Task: estimate the HSE06 result for a S_O center in zinc(II) oxide (ZnO) (charge +1, spin 1/2, about C1 symmetry, nucleus: Zn with 3 O at 1.93 to 1.94 Å and 1 S at 2.28 Å, 2.28 Å from the atom with the most spin, the lower in isotropic coupling's size of 2 such) (remark: this charge is never the stable one; not fully relaxed; probably depends on the cell's size; sensitive to the k-mesh; the isotropic part lacks core polarization).
Answer: isotropic ⁶⁷Zn hyperfine coupling a -24.2 MHz and axial ⁶⁷Zn hyperfine coupling b (A∥ = a + 2b) 3.95 MHz